According to r2SCAN, SrZnCdGeSi (C2) has a crystal density of 5.663 g/cm^3, an avg. NN distance rNN of 2.705 Å, a mean Zn–neighbor distance (4 nearest neighbors) of 2.671 Å and a mean Cd–neighbor distance (4 nearest neighbors) of 2.671 Å.

At the r2SCAN level, B1 scandium(III) nitride ((110) in-plane biaxial strain of -3%) shows a crystal density of 4.507 g/cm^3, an avg. NN distance rNN of 2.182 Å, a shortest Sc nearest-neighbour distance of 2.182 Å, a maximum distance from Sc to its first-shell neighbors of 2.232 Å and a strain perpendicular to the (110) plane of 1.472 %. As measured, unstrained ScN (cubic, Fm-3m) has a density of 4.21 g/cm³ (theoretical density).

According to r2SCAN, ZrNb4 (C2/m) has a crystal density of 8.134 g/cm^3, an avg. NN distance rNN of 2.856 Å, a lattice parameter a of 13.93 Å, a length of lattice vector b of 4.651 Å, a unit-cell edge length c of 2.942 Å and a β (conventional cell) of 97.58 deg.

At the r2SCAN level, ordered ZrTe0.5Se0.5 (Imma) shows a crystal density of 6.443 g/cm^3, an avg. NN distance rNN of 2.810 Å, a lattice parameter a of 5.213 Å, a length of lattice vector b of 5.246 Å, a unit-cell edge length c of 14.66 Å and a mean Se–neighbor distance (6 nearest neighbors) of 2.936 Å.

At the r2SCAN+rVV10 level, SnSc4Te7 (P-3m1) shows a crystal density of 5.423 g/cm^3, an avg. NN distance rNN of 2.919 Å, a lattice parameter a of 4.180 Å, a unit-cell edge length c of 24.12 Å and a mean bond length between the Sc site and its 6 nearest neighbours of 2.951 Å.

At the r2SCAN level, CaZrPt2Al (I-4m2) shows a crystal density of 8.738 g/cm^3, an avg. NN distance rNN of 2.769 Å, a lattice parameter a of 4.231 Å, a unit-cell edge length c of 11.65 Å and a mean bond length between the Zr site and its 8 nearest neighbours of 2.819 Å.

According to r2SCAN, InGaBP3 (Imm2) has a crystal density of 4.258 g/cm^3, an avg. NN distance rNN of 2.244 Å, a lattice parameter a of 3.684 Å, a length of lattice vector b of 3.685 Å, a unit-cell edge length c of 16.56 Å and an average P-site bond length (first coordination sphere) of 2.274 Å.

At the r2SCAN level, CdMg2S2Se (R3m) shows a crystal density of 3.408 g/cm^3, an avg. NN distance rNN of 2.501 Å, a lattice parameter a of 4.115 Å, a unit-cell edge length c of 30.32 Å and a mean bond length between the Mg site and its 4 nearest neighbours of 2.493 Å.

According to PBEsol, MnInSn (Pmmm) has a crystal density of 7.757 g/cm^3, an avg. NN distance rNN of 2.721 Å, a lattice parameter a of 4.587 Å, a length of lattice vector b of 4.594 Å, a unit-cell edge length c of 5.860 Å and a mean bond length between the Sn site and its 6 nearest neighbours of 2.792 Å.

At the rVV10 level, AuCdI3 (C2/m) shows a crystal density of 6.428 g/cm^3, an avg. NN distance rNN of 2.844 Å, a lattice parameter a of 18.29 Å, a length of lattice vector b of 4.467 Å, a unit-cell edge length c of 8.896 Å and a β (conventional cell) of 101.2 deg.

At the r2SCAN level, MoTa4NbC6 (P3m1) shows a crystal density of 12.38 g/cm^3, an avg. NN distance rNN of 2.219 Å, a lattice parameter a of 3.147 Å, a unit-cell edge length c of 15.39 Å and a mean bond length between the Mo site and its 6 nearest neighbours of 2.206 Å.

At the r2SCAN level, Cr3Si (trichromium silicide) (Pm-3n) ((110) in-plane biaxial strain of -2.4%) shows a crystal density of 7.023 g/cm^3, an avg. NN distance rNN of 2.274 Å, a shortest Si nearest-neighbour distance of 2.455 Å, a maximum distance from Si to its first-shell neighbors of 2.531 Å and a strain perpendicular to the (110) plane of 1.644 %. In the lab, unstrained Cr3Si (A15, Pm-3n) shows a density of 6.52 g/cm³ (pycnometric).